Calculations on a Si dangling bond (backed by three Si, a centre of the Pb family) with added OH near the interface of Si$_{4}$O$_{5}$N$_{2}$ on (001) silicon (distance from interface 1 into the Si: 0.9 Å) with HISS (remark: one site in one model; the site was built around H, so may be tight; a lower structure may be missing; not checked against measurements) yield a passivation reaction energy (negative if exothermic) exchanging atoms with O2 molecules and H2 molecules (Fermi level at mid-gap of Si) of -3.61 eV and a reaction energy for passivation by H$_{2}$O with release of 1/2 H$_{2}$ (E$_{F}$ at Si mid-gap, negative = exothermic) of -0.85 eV. Calculations on a C dangling bond (backed by three Si) with added OH near the interface of SiO2 on the polar faces of 4H-SiC (at a depth of 0.9 Å in 4H-SiC, measured from interface 2 between its C face (000$\bar{1}$) and SiO$_{2}$) with r²SCAN (remark: one site in one model; the site was built around H, so may be tight; a lower structure may be missing; not checked against measurements) yield a passivation reaction energy (negative if exothermic) exchanging atoms with O2 molecules and H2 molecules (Fermi level at mid-gap of 4H-SiC) of -2.79 eV and a passivation reaction energy (negative if exothermic) from H2O, releasing 1/2 H2 (Fermi level at mid-gap of 4H-SiC) of -0.30 eV. With r²SCAN, we obtain for a Si dangling bond (backed by two O and one Si) with added OH near the interface of SiO2 on Si(110) (1.4 angstroms inside the SiO$_{2}$ (amorphous) from interface 1) (remark: one site in one model; the site was built around H, so may be tight; a lower structure may be missing; not checked against measurements) a passivation reaction energy (negative if exothermic) exchanging atoms with O2 molecules and H2 molecules (Fermi level at mid-gap of Si) of -5.07 eV and a reaction energy for passivation by H$_{2}$O with release of 1/2 H$_{2}$ (E$_{F}$ at Si mid-gap, negative = exothermic) of -2.58 eV. Calculations on a Ga dangling bond (backed by two As and one O) with added OH near the interface of Al2O3 on cation-terminated In0.5Ga0.5As(001) (0.4 Å into the In$_{0.5}$Ga$_{0.5}$As from interface 1, its upper cation-terminated (001) face against Al$_{2}$O$_{3}$) with r²SCAN (remark: one site in one model; the site was built around H, so may be tight; a lower structure may be missing; not checked against measurements) yield a passivation reaction energy (negative if exothermic) exchanging atoms with O2 molecules and H2 molecules (Fermi level at mid-gap of In0.5Ga0.5As) of -3.31 eV and a passivation reaction energy (negative if exothermic) from H2O, releasing 1/2 H2 (Fermi level at mid-gap of In0.5Ga0.5As) of -0.82 eV. With HISS, we obtain for a Si dangling bond (backed by two Si and one O) with added OH near the interface of HfO2 on Si(001) (0.5 Å into the Si from interface 1, the upper (001) face of Si against HfO2) (remark: one site in one model; the site was built around H, so may be tight; a lower structure may be missing; not checked against measurements) a passivation reaction energy (negative if exothermic) exchanging atoms with O2 molecules and H2 molecules (Fermi level at mid-gap of Si) of -5.07 eV and a reaction energy for passivation by H$_{2}$O with release of 1/2 H$_{2}$ (E$_{F}$ at Si mid-gap, negative = exothermic) of -2.31 eV. With r²SCAN, we obtain for a Si dangling bond (backed by two O and one Si) with added OH near the interface of SiO2 on Si0.75Ge0.25(110) strained to Si (1.4 angstroms inside the SiO$_{2}$ (amorphous) from interface 1) (remark: one site in one model; the site was built around H, so may be tight; a lower structure may be missing; not checked against measurements) a passivation reaction energy (negative if exothermic) exchanging atoms with O2 molecules and H2 molecules (Fermi level at mid-gap of Si0.75Ge0.25) of -5.05 eV and a passivation reaction energy (negative if exothermic) from H2O, releasing 1/2 H2 (Fermi level at mid-gap of Si0.75Ge0.25) of -2.57 eV. With HSE, we obtain for a Si dangling bond (backed by two Ge and one O) with added OH near the interface of HfO2/SiO2 on Si0.75Ge0.25(001) strained to Si (0.4 Å deep in Si$_{0.75}$Ge$_{0.25}$ from interface 4, the bottom (001) face of Si$_{0.75}$Ge$_{0.25}$ in contact with SiO$_{2}$) (remark: one site in one model; the site was built around H, so may be tight; a lower structure may be missing; not checked against measurements) a passivation reaction energy (negative if exothermic) exchanging atoms with O2 molecules and H2 molecules (Fermi level at mid-gap of Si0.75Ge0.25) of -4.81 eV and a passivation reaction energy (negative if exothermic) from H2O, releasing 1/2 H2 (Fermi level at mid-gap of Si0.75Ge0.25) of -2.19 eV. Calculations on a Ge dangling bond (backed by two Ge and one O) with added OH near the interface of HfO2 on Ge(001) (distance from interface 2 0.3 Å, within Ge, underside (001) face adjoining HfO$_{2}$) with HSE (remark: one site in one model; the site was built around H, so may be tight; a lower structure may be missing; the passivant also bonds to other atoms; includes a wider rearrangement of the stack; not checked against measurements) yield a passivation reaction energy (negative if exothermic) exchanging atoms with O2 molecules and H2 molecules (Fermi level at mid-gap of Ge) of -3.24 eV and a reaction energy for passivation by H$_{2}$O with release of 1/2 H$_{2}$ (E$_{F}$ at Ge mid-gap, negative = exothermic) of -0.63 eV.